## ordered Hf0.5Zr0.5Mg5 (C2/m)
DFT-PBEsol results
calculated electronic band gap: 0.00 eV

## Sc3RbK2Te6 (Cm)
DFT-r2SCAN results
a-axis lattice constant: 7.447 angstrom
lattice parameter b: 12.90 angstrom
c lattice constant: 8.701 angstrom
ρ: 4.413 g/cm^3
mean distance to the closest neighbouring atom: 3.098 angstrom
β angle of the conventional unit cell: 106.6 degrees